{"formula": "Ta₅B₂P", "sg": "Fmmm, #69", "case": "Sn on the Ta site (4-fold site), 1 in 20", "xc": "LDA", "average DOS within approximately ±0.4 eV of the Fermi level [states/eV per atom]": 0.333}
{"formula": "Fe₉Al₂Ga", "sg": "Immm, #71", "xc": "GGA-PBEsol", "average DOS within approximately ±0.4 eV of the Fermi level [states/eV per atom]": 1.023, "spin polarisation in the vicinity of the Fermi level [%]": -20.72, "G_Hill [GPa]": 82.90, "aggregate Young's modulus Y (VRH) [GPa]": 217.7, "max. Γ phonon freq. (computed cell) [1/cm]": 379.0, "max. atomic spin moment ms [Bohr magnetons]": 2.375}
{"formula": "Zr₂TiAu", "sg": "P4/mmm, #123", "xc": "HSE", "average DOS within approximately ±0.4 eV of the Fermi level [states/eV per atom]": 0.659}
{"formula": "Sc₆Pd₂Ga₃Sn", "sg": "I4mm, #107", "xc": "r2SCAN+D3(BJ)", "average DOS within approximately ±0.4 eV of the Fermi level [states/eV per atom]": 0.631, "energy relative to the composition-weighted average of Sc₃PdGa₂ and Sc₃PdSn₂ in their P4/mmm forms [meV per atom]": 20.75}
{"formula": "1T-HfTe₂", "sg": "P3̄m1, #164", "case": "Se on the Te site, 1 in 18", "xc": "LDA+SOC", "average DOS within approximately ±0.4 eV of the Fermi level [states/eV per atom]": 0.314}
{"formula": "W₃MoGe₄Si₄", "sg": "P4mm, #99", "case": "neutral Mo vacancy, 48-atom cell", "xc": "OFR2", "average DOS within approximately ±0.4 eV of the Fermi level [states/eV per atom]": 0.209}
{"formula": "ordered InP₀.₅Sb₀.₅", "sg": "P3m1, #156", "xc": "BEEF-vdW", "average DOS within approximately ±0.4 eV of the Fermi level [states/eV per atom]": 0.074}
{"formula": "Hf₃Pt₄Si₄", "sg": "C2/m, #12", "case": "Sb on the Si site (next to 3 Hf and 6 Pt), 1 in 12", "xc": "GGA-PBEsol", "average DOS within approximately ±0.4 eV of the Fermi level [states/eV per atom]": 0.341}
{"formula": "ordered Hf₀.₅Ti₀.₅Al₂", "sg": "F4̄3m, #216", "xc": "GGA-PBEsol", "average DOS within approximately ±0.4 eV of the Fermi level [states/eV per atom]": 0.435}
{"formula": "PdNiCuSn", "sg": "I4̄m2, #119", "case": "Ga on the Sn site, 1 in 8", "xc": "r²SCAN", "average DOS within approximately ±0.4 eV of the Fermi level [states/eV per atom]": 0.402}
{"formula": "VPt14Ni", "sg": "P4/mmm", "case": "neutral Pt vacancy (site 2 of 5), 32-atom cell", "xc": "GGA-PBEsol", "average DOS within approximately ±0.4 eV of the Fermi level [states/eV per atom]": 1.320, "spin polarisation in the vicinity of the Fermi level [%]": -2.23, "max. atomic spin moment ms [Bohr magnetons]": 0.508}
{"formula": "Sr₂Pd₄CuSn₃", "sg": "P4̄m2, #115", "xc": "HSE", "average DOS within approximately ±0.4 eV of the Fermi level [states/eV per atom]": 0.431}